crystal, system, method, remark, result
La substituting for W in amorphous W64B20N16, site-averaged, r2SCAN meta-GGA, not checked against measurements; a learned potential made the glass, substitution energy (against bulk La and bulk W) 1.71 eV
Cu substituting for one N atom 2.4 Å below the N-terminated (10-11) surface of TaN in the ε phase, -, BEEF-vdW on rescaled rev-vdW-DF2 geometries, the same calculation in rev-vdW-DF2 missed its lab check on pure metals, "substitution energy (Cu taken from solid Cu, N returned to gaseous NH3 minus 3/2 H2) 5.68 eV; segregation energy (from the like site 4.8 Å deep, negative if this site is favored) -0.82 eV"
"Ga-substituted ZrSi2(021) (Si-terminated, one Si → Ga, site depth 5.3 Å)", in the c < a < b setting, rev-vdW-DF2, this method missed its lab check on pure metals, "substitution energy (Ga taken from gaseous GaH3 minus 3/2 H2, Si returned to solid Si) -1.24 eV"
substitutional Pt at the Si site 2.6 Å below the Si/Ti-terminated Ti5Si3(0001) surface, -, RPBE on rescaled rev-vdW-DF2 geometries, the same calculation in rev-vdW-DF2 missed its lab check on pure metals, "substitution energy (Pt taken from solid Pt, Si returned to solid Si) 0.13 eV; segregation energy (from the like site 5.1 Å deep, negative if this site is favored) -0.29 eV"
Ta in place of one Ti atom 4.5 Å below the Si-terminated C49-TiSi2(021) surface, axes a < c < b, r²SCAN+rVV10 on rescaled rev-vdW-DF2 geometries, the same calculation in rev-vdW-DF2 missed its lab check on pure metals; the real surface would probably be partly covered by its own adatoms, "substitution energy (Ta taken from solid Ta, Ti returned to solid Ti) 0.57 eV"
Ga in place of one Ni atom 0.1 Å below the Ni/Si-terminated NiSi(010) surface, "axes b < a < c, Ga relaxes off the site", r²SCAN+rVV10 on rescaled rev-vdW-DF2 geometries, the same calculation in rev-vdW-DF2 missed its lab check on pure metals, "substitution energy (Ga taken from gaseous GaH3 minus 3/2 H2, Ni returned to ferromagnetic solid Ni) -1.20 eV; segregation energy (from the like site 5.0 Å deep, negative if this site is favored) -2.17 eV"
Si-for-N substitution at one site 2.1 Å below the TiN(100) surface, -, rev-vdW-DF2, this method missed its lab check on pure metals, "substitution energy (Si taken from solid Si, N returned to gaseous NH3 minus 3/2 H2) 5.78 eV"
Sc in place of one Ni atom 4.3 Å below the Al-terminated NiAl(100) surface, -, r²SCAN+rVV10 on rescaled rev-vdW-DF2 geometries, the same calculation in rev-vdW-DF2 missed its lab check on pure metals; the clean slab may be magnetic, "substitution energy (Sc taken from solid Sc, Ni returned to ferromagnetic solid Ni) 2.42 eV"
Au substituting for Ta in amorphous Ni50Ta50, site-averaged, RPBE on r²SCAN geometries, not checked against measurements; a learned potential made the glass; only 2 sites gave a value, substitution energy (against bulk Au and bulk Ta) 0.03 eV
"Zr-substituted IrSi(011) (Si-terminated, one Si → Zr, site depth 2.7 Å)", indices refer to a cell with b < a < c, r²SCAN+rVV10 on rescaled rev-vdW-DF2 geometries, "the same calculation in rev-vdW-DF2 missed its lab check on pure metals; a whole plane shifted sideways, so it may depend on the slab's size", "substitution energy (Zr taken from solid Zr, Si returned to solid Si) 0.01 eV"
one substitutional niobium atom on the molybdenum sublattice 1.7 Å below the hexagonal MoSi2(10-11) surface terminated by silicon, -, BEEF-vdW on rescaled rev-vdW-DF2 geometries, the same calculation in rev-vdW-DF2 missed its lab check on pure metals, "substitution energy (Nb taken from solid Nb, Mo returned to solid Mo) -0.29 eV; segregation energy (from the like site 4.6 Å deep, negative if this site is favored) -0.16 eV"
single magnesium atom in place of Ni in the top plane of the ferromagnetic Ni (100) surface, -, rev-vdW-DF2, this method missed its lab check on pure metals, "substitution energy (Mg taken from solid Mg, Ni returned to ferromagnetic solid Ni) -1.29 eV; segregation energy (from the like site 5.2 Å deep, negative if this site is favored) -1.11 eV"